Calculated properties

r2SCAN+rVV10 predicts that LaBiSe3 (Pnma) has an electron mass (along b) of 0.67 m_e, an electron mass (along c) of 1.2 m_e and an electron mass (along a) of 2.4 m_e.
r2SCAN+rVV10 predicts that Na3TbY2Te6 (C2/m, #12) has an electron mass (along b) of 0.41 m_e, an electron mass (along a) of 0.41 m_e and an electron mass (normal to the ab plane) of 0.63 m_e.
r2SCAN predicts that Ba3UN4 (Fmm2, #42) has an electron mass (along b) of 2.8 m_e, an electron mass (along a) of 6.5 m_e and an electron mass (along c) of 9.0 m_e.
r2SCAN+rVV10 gives FrAu2As (Cmcm, #63) an electron mass (along a) of 0.095 m_e, an electron mass (along c) of 0.54 m_e and an electron mass (along b) of 1.1 m_e.
r2SCAN predicts that ZnPdF6 (R-3, #148) has an electron mass (in the ab plane) of 4.8 m_e and an electron mass (along c) of 2.3 m_e.
r2SCAN+U gives LiFeGe2O6 (C2/c) an electron mass (at 4° from a) of 14 m_e and an electron mass (along b) of 19 m_e.
r2SCAN predicts that Fr3(B12H12)Br (R-3m) has an electron mass (in the ab plane) of 0.38 m_e and an electron mass (along c) of 0.44 m_e.
r2SCAN+rVV10 predicts that C13H16FNO (P21) has an electron mass (along a) of 2.5 m_e and an electron mass (along b) of 17 m_e.
r2SCAN+rVV10 gives C12H14Cu3N16O6 (P-1, #2) an electron mass (at 7° from a) of 3.3 m_e and an electron mass (at 7° from [111]) of 12 m_e.
r2SCAN+rVV10 gives ordered K0.25Na0.75Cl (Cmmm, #65) an electron mass (along a) of 0.42 m_e, an electron mass (along c) of 0.43 m_e and an electron mass (along b) of 0.43 m_e.
r2SCAN+rVV10 gives (C4H10N2)(C6H6O2) (P-1, #2) an electron mass (at 5° from a) of 1.1 m_e, an electron mass (at 14° from [011]) of 8.4 m_e and an electron mass (at 15° from [1−11]) of 48 m_e.
r2SCAN+U gives Y2Mn3Sb3O14 (C2/m, #12) an electron mass (normal to the bc plane) of 1.9 m_e, an electron mass (along b) of 2.9 m_e and an electron mass (along c) of 35 m_e.
r2SCAN+rVV10 gives Rb2OsBrCl6 (P-1, #2) an electron mass (at 9° from [1−10]) of 7.0 m_e and an electron mass (at 13° from the normal to the ab plane) of 31 m_e.
r2SCAN gives CaCO3 (P321, #150) an electron mass (in the ab plane) of 2.3 m_e and an electron mass (along c) of 1.9 m_e.
r2SCAN+rVV10 predicts that Na2PaSe3 (C2/m) has an electron mass (at 8° from [101]) of 5.6 m_e, an electron mass (at 7° from [10−1]) of 12 m_e and an electron mass (along b) of 21 m_e.
r2SCAN+U+rVV10 gives Fr2NiO2 (I4/mmm, #139) an electron mass (in the ab plane) of 17 m_e.
r2SCAN+rVV10 gives ordered SrBr1.6Cl0.4 (P4/n, #85) an electron mass (in the ab plane) of 0.81 m_e and an electron mass (along c) of 0.67 m_e.
r2SCAN+U predicts that clinopyroxene NaGe2VO6 has an electron mass (at 3° from [10−1]) of 12 m_e, an electron mass (at 22° from the normal to the ab plane) of 18 m_e and an electron mass (along b) of 22 m_e.
r2SCAN gives Cd2ScTaO6 (P21/c, #14) an electron mass (at 3° from a) of 0.33 m_e, an electron mass (at 3° from the normal to the ab plane) of 0.38 m_e and an electron mass (along b) of 0.48 m_e.
r2SCAN gives TlH2PO3Se (Cm, #8) an electron mass (along b) of 0.40 m_e, an electron mass (at 15° from [10−1]) of 0.50 m_e and an electron mass (at 18° from [101]) of 1.3 m_e.
r2SCAN+U predicts that Cr(BF4)2 (C2/c, #15) has an electron mass (along [101]) of 2.5 m_e.
r2SCAN+rVV10 gives C12H18Br2N2O2 (P-1) an electron mass (at 15° from the normal to the ab plane) of 12 m_e and an electron mass (at 18° from b) of 26 m_e.
r2SCAN predicts that Ba2LaSbO6 (R-3) has an electron mass (in the ab plane) of 0.72 m_e and an electron mass (along c) of 0.75 m_e.
r2SCAN gives CsRb2AsF6 (P21/c) an electron mass (along b) of 1.7 m_e, an electron mass (at 8° from a) of 2.0 m_e and an electron mass (at 8° from the normal to the ab plane) of 7.2 m_e.